With transition-state theory on rev-vdW-DF2//r2SCAN+rVV10, we obtain for the reaction [C5H13O2Si]* + Mo(CO)6 → [C5H13O2Si]Mo(CO)5* + CO at a full inhibitor layer of trimethoxy(propyl)silane (bound by Si(nPr)(OMe)3 + H* → SiC5H13O2* + CH4O; 2.8 per nm²) on amorphous SiO2 with 4.1 OH/nm² (1.45 nm² surface unit cell, gas-phase pressure of 10 Pa) (remark: not checked against measurements; one patch of a glass that a learned potential made; the slab has a lower form; with estimated vibrations) a log10 of the net rate per site in s⁻¹, ignoring competing reactions (150 °C) of -16.4, a log10 of the net rate per site in s⁻¹, ignoring competing reactions (250 °C) of -13.3 and a log10 of the net rate per site in s⁻¹, ignoring competing reactions (350 °C) of -11.2.

With optB88-vdW//rev-vdW-DF2, we obtain for Ti(N(CH3)2)2Cp adsorbed on N/Ti-terminated TiN(100) (remark: the same calculation in rev-vdW-DF2 missed its lab check) a formation energy (against Ti(s), CH4(g), NH3(g) and H2(g)) of 5.18 eV.

With transition-state theory with Eckart tunneling on ωB97M-V//ωB97X-D3(BJ), we obtain for the gas-phase reaction MoOF4 + SiH(OSiH3)3 → Mo(Si(OSiH3)3)(OH)F4 (second reactant: a molecular model of a hydride; surface modeled: silica) (remark: not checked against measurements) a log10 of the reaction probability per collision (100 °C, high-pressure limit) of -35.3, a log10 of the reaction probability per collision (200 °C, high-pressure limit) of -29.2, a log10 of the reaction probability per collision (300 °C, high-pressure limit) of -25.1 and a log10 of the reaction probability per collision (400 °C, high-pressure limit) of -22.1.

With r2SCAN+rVV10//rev-vdW-DF2, we obtain for Mo(N(CH3)2)4(NH2) adsorbed on Mo/N-terminated β-Mo2N(001) (remark: the same calculation in rev-vdW-DF2 missed its lab check; may include the slab's own magnetism) a formation energy (against Mo(s), CH4(g), NH3(g) and H2(g)) of 4.05 eV.

Calculations on rutile-type TiO2 with 1 Hf substituted for Ti per 16 formula units (stress-free, space group Fmmm, the ideal rutile cell's axes a ≤ b, single domain at 0 K and fixed strain) with r2SCAN+rVV10 with PBEsol's Born charges and ε∞ (remark: this method missed its lab check; a very soft mode makes the permittivity uncertain along one axis; functionals disagree over twofold along one direction; functionals disagree on whether it's polar; undoped rutile TiO2 comes out much too soft) yield a mean static permittivity of 840, a static permittivity along a of 700, a static permittivity along b of 700 and a static permittivity along c of 1120.

Calculations on Ca-doped monoclinic ZrO2 (P21/c) with Ca on 3.12% of cation sites and charge-compensating vacancies on 1.56% of O sites (film constrained in plane to the (001) net of the polar phase, biaxially strained by 0%, own lowest-energy orientation, alloy modeled by one Zr31CaO63 SQS) with DFT-r2SCAN (remark: not checked against measurements) yield a mean static permittivity (at fixed strain) of 20.0, a static permittivity normal to the film (at fixed strain, with its long axis along the film's normal and its twofold axis in the film's plane) of 16.8, a mean optical permittivity of 4.81, a lowest principal static permittivity (at fixed strain) of 16.5, a middle principal static permittivity (at fixed strain) of 21.6 and a highest principal static permittivity (at fixed strain) of 21.9.

Calculations on Cu in an interstitial position in A-lanthanum(III) oxide with DD-RSH-CAM (remark: a further charge may be stable; a lower state may be missing; this method missed its lab check) yield a highest stable charge of 3 e and a lowest stable charge of -1 e.

Calculations on the molybdenum film growth reaction Mo(PF3)6(g) + 18 CH3CH(CH3)OH(g) → Mo(s) + 18 CH3C(CH3)O(g) + 6 PH3(g) + 18 HF(g) with ωB97M-V with measured sublimation enthalpies (remark: this method missed its lab check) yield a reaction enthalpy at 298 K of 22.30 eV.

With optB88-vdW//rev-vdW-DF2, we obtain for Rh–(cyclic CH2CHCHCHCHCH) fragment on the Rh(211) surface (remark: the same calculation in rev-vdW-DF2 missed its lab check) a formation energy (against Rh(s), CH4(g) and H2(g)) of 4.22 eV.

Calculations on the gas-phase reaction GaF3(NHMe2) → GaF3 + HNMe2 with r2SCAN-D4//PBE0-D3(BJ) (remark: this method missed its lab check) yield a bond dissociation enthalpy at 298 K of 179.3 kJ/mol.

Calculations on the CH2CHCCH + O → CHCHCCH + OH reaction with all species adsorbed on Ir(211) with harmonic transition-state theory on RPBE//rev-vdW-DF2 yield a log10 of the forward rate constant in s⁻¹ (200 °C, per site at unit coverages) of -2.4, a log10 of the forward rate constant in s⁻¹ (300 °C, per site at unit coverages) of 0.3, a log10 of the forward rate constant in s⁻¹ (400 °C, per site at unit coverages) of 2.3 and a log10 of the backward rate constant in s⁻¹ (300 °C, per site at unit coverages) of 2.2.

Calculations on Ru on the Hf site in monoclinic hafnium dioxide in P21/c, #14 (net spin moment: 0 μB for charge -2, 1 μB for charge -3) with HISS (remark: a lower electronic state was found; one charge is never the lowest (negative U); such values missed their lab check) yield a vertical photoionization energy (electron release from charge -3) of 3.16 eV.

With DFT-PBEsol, we obtain for vacancy-compensated Ca-substituted B1-Al0.75Sc0.25N (dopant cation fraction 12.5%, 4.17% of N sites empty) (cell and ions relaxed to zero stress, single Al30Sc12Ca6N46 SQS cell) (remark: not checked against measurements) a lattice constant a of 4.280 Å.

Calculations on a surface Al atom (bonded to 5 O, and to O of the adsorbate; 1.9 Å below the adsorbate-free surface's top heavy atom) beside intact adsorbed EtCOOH on amorphous Al2O3 with 7.2 OH groups/nm² (coverage = 0.90/nm2) with PBEsol ΔSCF on r2SCAN+rVV10 geometries (remark: one small patch, and a learned potential made the glass; the surface is metastable, as it has a lower form; its calibration, in a metal, may not carry over) yield a core-level Al 2p3/2 binding energy (from the vacuum level of the adsorbate-free surface, calibrated to one measured line) of 79.58 eV.

Calculations on the reaction [C6H5N]H* + Ru(EtCp)2 → [C6H5N]Ru(EtCp)* + EtCpH (Ru(EtCp)2 = bis(ethylcyclopentadienyl)ruthenium) at a full inhibitor layer of aniline (bound by aniline + OH* → C6H6N* + H2O; 2.7 per nm²) on amorphous TiO2 with 4.1 OH/nm² (1.46 nm² surface unit cell) with r2SCAN+rVV10 (remark: not checked against measurements; an unconfirmed saddle; one patch of a glass that a learned potential made) yield a transition-state energy (relative to the separated reactants) of 1.39 eV and an activation barrier (from the adsorbed state) of 2.49 eV.

With HSE06 on r2SCAN geometries, we obtain for an O vacancy holding one H (charge 0; as H on metal; the missing O was bonded to 3 In and 1 Ga; nearest metals In at 1.8 Å, In at 1.9 Å, In at 2.5 Å, In at 3.3 Å and In at 3.4 Å) in amorphous InGaZnO_x (In/Ga/Zn molar ratio 4/1/1) (remark: not checked against measurements; a learned potential made the glass; it may ionize in a larger cell; this form is never the stable one in HSE06) a standard deviation of the whole ESR pattern from In, Ga and H hyperfine splittings of 258.3 mT, a standard deviation of the whole ESR pattern from In, Ga and H hyperfine splittings (without the nucleus that adds most) of 176.1 mT and a participation ratio of the spin (as a share of a cell of about 170 atoms) of 0.049.